Calculated properties

With LAK on r²SCAN geometries, we obtain for an In atom (bonded to 6 O; 2.99 Å from the defect) at interstitial H (charge +1; as a hydroxyl; nearest metals Zn at 2.3 Å, Zn at 2.4 Å, Zn at 2.5 Å, Zn at 2.6 Å and In at 2.8 Å) in amorphous phase of In-Ga-Zn-O with 1:3:6 cation stoichiometry (remark: such values missed their lab check, which had only other elements; a learned potential made the glass; includes a lasting rearrangement of the glass) a ¹¹⁵In NQCC (C_Q) of 185 MHz.

Calculations on a nearest-neighbor S_C–Ga_Si pair in 4H-carborundum in No. 186 (in its lowest form at each charge) with HSE06 hybrid DFT (remark: not checked against measurements) yield a V_rel (q = +1, EF = VBM) of 13.1 Å3, a defect relaxation volume in charge state +1 at EF = E_CBM of 13.5 Å3, a dΔE_f/dε for (001) in-plane biaxial strain (positive in tension), q = +1, εF = 0 at the VBM of -374 meV/%, a rate of change of the formation energy with uniaxial-stress tensile strain along [100], q = +1, Fermi energy at the valence band edge, lowest value over orientations of -162 meV/% and a maximum strain derivative of the defect formation energy over orientations, uniaxial tension along [100], charge state +1, Fermi level at the VBM of -141 meV/%.

With rev-vdW-DF2, we obtain for the band of the bend of OH bonded to two Hf (mixed with the antisymmetric Hf-O stretch of OH bonded to two Hf; the 5th highest in wavenumber of 5 such; one mode per cell) at the reacting site before the step O-HfCl3* + H2O → O-HfCl2(OH)* + HCl (earlier: HfCl4 binds at O-H and loses Cl as HCl) on amorphous HfO2 with a surface OH density of 6.7 nm⁻² (1.2 nm² cell) (remark: not checked against measurements; one small patch, and a learned potential made the glass) an infrared intensity I⊥ (per cell, field perpendicular to the surface plane) of 0.2 km/mol.

Calculations on interstitial oxygen near the interface of SiO2 with Si0.5Ge0.5(001) pseudomorphically strained to Si (0.9 Å into the Si0.5Ge0.5 from interface 2, bonded to 2 Si at charge 0, bonded to 2 Si at charge -2) with r2SCAN meta-GGA (remark: one site in one model; one charge is only metastable; the defect moves or rebonds away from this site; its depth differs with its charge; the same calculation in HSE06 missed its lab check) yield an energy of the 0/-2 transition level relative to the valence-band edge of Si0.5Ge0.5 of 2.00 eV.

With r2SCAN meta-GGA, we obtain for a nearest-neighbor P_Si–C_O pair in α-quartz silicon(IV) oxide in No. 154 (net spin 0 μB at charge +3 and 1 μB at charge +2) (remark: one charge is never the lowest (negative U); the pair isn't bound at some charges; an unsure charge correction; other motions may carry the capture; one vibration describes it poorly; such barriers missed their lab check, and real ones can be far lower) a Marcus electron-capture barrier, q = +3 of 1.78 eV.

Calculations on O2 adsorbed on the Rh(111) surface precovered with 9.9 × 10^14 CO/cm² (1.01 nm² cell) with rev-vdW-DF2 (remark: this method missed its lab check on clean surfaces) yield a surface binding energy of the adsorbate, Eb (negative if bound) of -1.03 eV.

With DD-PBE0 on HSE06 geometries, we obtain for a nearest-neighbor Zn_Sn–Ta_Sn pair in rutile tin(IV) oxide (charge 0, spin 1/2, about Cs symmetry, nucleus: Ta with 6 O at 1.86 to 2.09 Å, part of the defect, 4.92 Å from the atom with the most spin) (remark: transition-metal guests' couplings missed their lab check; the isotropic part lacks core polarization) a ¹⁸¹Ta anisotropic hyperfine parameter b (A∥ = a + 2b) of 0.08 MHz.

Calculations on a nearest-neighbor Mg_Zr–Ge_Zr pair in monoclinic zirconium(IV) oxide (charge -2, atom: Ge with 6 O at 1.83 to 2.18 Å, part of the defect) with r²SCAN ΔSCF (remark: such values missed their lab check) yield a Ge 2p core-level binding energy shift relative to substitutional Ge on the Zr site in charge state 0 of -0.40 eV, an initial-state term of ΔEB(Ge 2p) (reference: Ge on the Zr site, defect charge 0) of -0.42 eV and a core-hole screening contribution to the Ge 2p binding-energy shift with respect to substitutional Ge_Zr with charge 0 of 0.02 eV.

With r2SCAN meta-GGA, we obtain for a-In-Sn-Zn-O (In:Sn:Zn = 1:1:1) containing an H_i defect (charge +1, as a hydroxyl whose O is bonded to Zn at 2.16 Å, Sn at 2.18 Å, In at 2.47 Å, with the next O 2.46 Å from H) (remark: a learned potential made the glass; this method's wavenumbers just missed their lab check) a harmonic O-H stretching frequency of 3726 1/cm, a bond length d(O-H) of 0.967 Å and a net Bader charge of H of 0.56 e.

With dielectric-dependent r²SCAN hybrid on r²SCAN geometries, we obtain for Al-site Cd at the 30° Sb-core Shockley partial in aluminium antimonide in No. 216 (Burgers vector 1/6⟨112⟩, line along ⟨110⟩, glide plane (111), core structure: glide set, with its core atoms paired along the line, one defect per 17.5 Å of line) (remark: the same calculation in r2SCAN missed its lab check in Si; includes the potential of a charged line, which depends on the cell) an Eb to the dislocation (q = -1, Eb > 0 attractive) of 0.45 eV.

Calculations on a nearest-neighbor Hf_Ga–Be_Ga pair in beta-gallium sesquioxide in No. 12 (charge +1, spin 1/2, on the Ga site with 4 O at a mean 1.84 Å and the Ga site with 6 O at a mean 2.00 Å, about C1 symmetry, nucleus: Ga with 6 O at 1.91 to 2.11 Å, 2.11 Å from the atom with the most spin) with HSE06 hybrid DFT (remark: the isotropic part lacks core polarization) yield an isotropic hyperfine parameter a(⁶⁹Ga) of -45.4 MHz and a ⁶⁹Ga anisotropic hyperfine parameter b (A∥ = a + 2b) of -0.79 MHz.

With r²SCAN on r²SCAN+rVV10 geometries, we obtain for a free-standing ZrO2 slab (parent phase: monoclinic P21/c, orientation: (001), cation layers: 6) (2×1 cell, bare, doped with 2 Lu for Zr and 1 O vacancy per 54 Å² cell, dopants in the second cation layer) (remark: not checked against measurements; includes a move of the O vacancy to the surface) an E_sol(Lu), bixbyite Lu2O3 consumed, monoclinic ZrO2 released of 0.116 eV per Lu and an E_vac offset change vs. undoped film (dopant-side face − far face) of -1.42 eV.